Within r²SCAN+rVV10, an unsupported (101) nanosheet comprising 8 cationic layers of m-HfO2 (P21/c) (nothing adsorbed on either face) (remark: the same calculation in HSE06 missed its lab check; the k-mesh can miss a band edge) is found to have an ionisation energy (from the bulk band edge, mean of both faces) of 6.31 eV.

an unsupported (-111) nanosheet comprising 5 cationic layers of m-ZrO2 (P21/c) (2 F in place of one O, substitution density 4 per 44 Å² on each surface) was studied in one-shot HSE06 on r²SCAN+rVV10 orbitals and geometries (remark: not checked against measurements; the k-mesh can miss a band edge), where its ionisation energy (mean of both faces) equals 10.54 eV, its electron affinity (mean of both faces) equals 5.05 eV and its calculated band gap (counting any surface states) equals 5.49 eV.

Within HSE06 on r²SCAN+rVV10 geometries, a freestanding (001)-oriented Hf0.5Zr0.5O2 thin film 6 cation layers thick, cut from the ferroelectric orthorhombic Pca2_1 phase (polar c axis, alternating Hf and Zr planes, 2 HCl adsorbed on each surface per 26 Å² cell, surfaces labeled by the as-cut polarization) (remark: not checked against measurements; the film left that phase as it relaxed, and what it became depends on the search; sensitive to the arrangement of H; the k-mesh can miss a band edge) is found to have an ionisation energy (polarization's positive face) of 8.59 eV, an ionisation energy (polarization's negative face) of 8.59 eV, an electron affinity (polarization's positive face) of 3.72 eV, an electron affinity (polarization's negative face) of 3.72 eV and a calculated band gap (counting any surface states) of 4.87 eV.